Computed values

Within DFT-r2SCAN, Cr2Ir3B5 (space group Imm2) is found to have a mean density of states in a window of roughly ±0.4 eV centred on E_F of 0.480 states/eV per atom.
Within DFT (LDA), the (110) surface of Ga (space group Cmcm) (15.7 Å film) is found to have a mean density of states in a window of roughly ±0.4 eV centred on E_F of 0.383 states/eV per atom.
An ultrathin sheet of 1T-HfTe2 (1L) was studied in r2SCAN+D3(BJ), where its cleaving energy equals 0.35 J/m2.
Within DFT-r2SCAN, the (10-10) Hf2AlN MAX phase surface (space group P6_3/mmc, No. 194) (13.7 Å thick film) is found to have a calculated electronic band gap of 0.00 eV.
the (100) Ir4CuGa3 surface (space group I4/mmm, No. 139) (8.5 Å thick film) was studied in DFT-HSE06, where its mean density of states in a window of roughly ±0.2 eV centred on E_F equals 0.345 states/eV per atom.
Within DFT-PBEsol, a neutral vacancy on the aluminum sublattice (next to 4 As) in In3Al3P2As4 (space group C222, No. 21) (24-atom cell, chemical potentials of the pure elements) is found to have a formation energy E_f of 3.66 eV.
the (010) ordered Hf0.5Zr0.5N surface (space group Pmmn, No. 59) (9.0 Å thick film) was studied in DFT-r2SCAN, where its mean nearest-neighbour distance equals 2.210 Å, its distance between the top and bottom atomic planes of the slab equals 7.106 Å and its smallest interatomic separation equals 2.144 Å.
Within r2SCAN+rVV10, a neutral vacancy on the selenium sublattice (site 1 of 5) in Sb2SnSe5 (space group P1, No. 1) (32-atom cell, chemical potentials of the pure elements) is found to have a formation energy E_f of 1.26 eV.